Simulation summary

ordered In2Si0.5Ge1.5O7 (R-3m, No. 166), uniaxially strained by -3% along [1-100] by DFT (PBE) => E(ε) − E(0) 6.196 meV atom⁻¹, uniaxial stress σ (positive in tension) -6.442 GPa
ordered Zr0.75Ti0.25O2 (Amm2, No. 38) by DFT (PBE) => cell volume per atom 11 Å3/atom
manganese diboride (P6/mmm, No. 191), pressure: 10 GPa by DFT (PBEsol) => relative volume variation -3.602 %
ordered Ta0.25Nb0.75O2 (Pmmm, No. 47) by PET-OMat-S (machine-learned potential) => cell volume per atom 12 Å3/atom
WTa3C4 (P-1, No. 2), C2/m atomic arrangement with 42% mixed pairs by LDA+SOC => theoretical bandgap energy 0.0 eV
V2RuFe (P4/mmm), +1.6% biaxial strain in the (100) plane, other dimensions held by RPBE => density of states within about 0.2 eV of the Fermi energy 1.177 states/eV per atom, DOS spin polarization near EF 19.02 %, highest spin magnetic moment among all atomic sites 2.012 Bohr magnetons, E(ε) − E(0) 9.702 meV atom⁻¹, mean biaxial stress (tension positive) 6.562 GPa
ordered Mg0.25Cd0.5Zn0.25Se (P3m1, No. 156) by MACE-MPA-0+D3(BJ) (machine-learned potential) => bulk modulus 48 GPa
RuSc2LaO6 (R3, No. 146), +6.75% shear deformation between [0001] and [1-100] by DFT (PBEsol) => net spin moment 0.1 μB/atom